r²SCAN gives a (10-14)-oriented surface of scandium hafnium nitride Sc4HfN4 (space group R-3m) a surface energy of 1.87 J/m2.

HSE06 gives lithium hexafluoroferrate(III) (space group R-3) a calculated least direct gap of 5.20 eV.

r²SCAN gives the (103) surface of ErWC2 (space group Pnma) a surface energy of 2.10 J/m2.

HSE06 predicts that Zr3TiGe4O12 (space group Pm) has a net moment of 0.00 μB/atom.